## Ti3Al5 (P4/mmm), spin-restricted
DFT-r2SCAN results
average volume per atom: 16.1 A^3/atom

## FeRhO4 (Cmmm)
DFT-r2SCAN results
average volume per atom: 9.9 A^3/atom